Calculated properties

| crystal | system | method | remark | result |
|---|---|---|---|---|
| hydroxylated (0001) surface of hexagonal La2O3 with 10.0 OH groups per nm² | O atom (in CH4AlO; bonded to H and Al, and to La of the surface; accepting 2 H bonds from O) of the adsorbed product of the step O-AlMe2* + H2O → O-AlMe(OH)* + CH4 (earlier: AlMe3 monomer binds at O-H and loses Me as CH4), adsorbate coverage of 0.83 per nm² | HSE06 ΔSCF on r2SCAN+rVV10 geometries | not checked against measurements; one of several forms of this termination; the surface is metastable, as it has a lower form; the product may have lower forms; a little less sure, as it converged slowly | core-level O 1s binding-energy shift (relative to O bonded to 2 H in gaseous H2O) -4.03 eV |
| aminated monoclinic HfO2(001), with 3.8 bridging NH2 and 3.8 bridging OH per nm² | O atom (bonded to C) of intact adsorbed CO, coverage 0.95 per nm² | r2SCAN ΔSCF on r2SCAN+rVV10 geometries | not checked against measurements; the surface is metastable, as it has a lower form; less sure, as electrons probably drifted into a level that the hole pulls down | core-level O 1s binding-energy shift (relative to O bonded to C in gaseous CO) -2.92 eV; final-state (screening) part of the O 1s shift (relative to O bonded to C in gaseous CO) -3.17 eV |
| dimerized Ge(100) (2×1) with a monolayer of H, one on each dimer atom | O atom (in HO3; bonded to O, and to Ge of the surface) of reacted O3 (turned into HO3 (with H from the slab, on Ge)), adsorbate coverage of 0.78 per nm² | HSE06 ΔSCF on r2SCAN+rVV10 geometries | not checked against measurements; other products may be lower; less sure, as electrons probably drifted into a level that the hole pulls down | core-level O 1s binding-energy shift (relative to O bonded to O in gaseous O3) -5.20 eV |
| clean (10-10) surface of GaN | O atom (bonded to N and Ga of the surface) of adsorbed atomic O, adsorbate coverage of 1.01 per nm² | PBEsol ΔSCF on r2SCAN+rVV10 geometries | not checked against measurements | core-level O 1s binding-energy shift (relative to O bonded to 2 H in gaseous H2O) -4.24 eV |